Compound  Functional  Remark  Reaction entropy at 298 K and 1 bar [J/(mol K)]  Zero-point contribution to the reaction enthalpy [kJ/mol]
the gas-phase protolysis Al(C2H5)2(CH3O) + CH3OH → Al(C2H5)(CH3O)2 + C2H6  ωB97X-D3(BJ)  -  -14.9  3.2
gas-phase ligand-exchange reaction RhF6 + Zn(C2H5)2 → Rh(C2H5)F5 + Zn(C2H5)F  ωB97X-D3(BJ)  a species has a lower, rearranged form; a species is a high-lying quartet, not what would really form  33.3  -4.7
the gas-phase ligand exchange MoBr4 + SiH3N(CH3)2 → Mo(N(CH3)2)Br3 + SiH3Br  ωB97X-D3(BJ)  -  5.7  -0.8
gas-phase ligand-exchange reaction Ta(CH3)3Cl2 + SiCl(CH3)3 → Ta(CH3)2Cl3 + Si(CH3)4  ωB97X-D3(BJ)  -  -13.8  4.1